Computed values

According to r2SCAN+rVV10, HfSmF7 (space group P21) (temperature: 300) has a lattice thermal conductivity along the most conductive direction at room temperature (BTE, r2SCAN) of 1.12 W m⁻¹ K⁻¹, a κL (avg., isotopically pure, 300 K, r2SCAN-BTE) of 1.07 W m⁻¹ K⁻¹, a four-phonon contribution to the total scattering rate of heat-carrying phonons at room temperature (BTE, r2SCAN) of 34.0 %, a MFP below which phonons contribute 50% of κ_lat at room temperature (r²SCAN, BTE) of 4.0 nm, a lattice thermal conductivity along the a axis at room temperature from the Boltzmann transport equation with r2SCAN of 1.02 W m⁻¹ K⁻¹ and a BTE-calculated b-direction phonon thermal conductivity κph at room temperature in r2SCAN of 1.12 W m⁻¹ K⁻¹.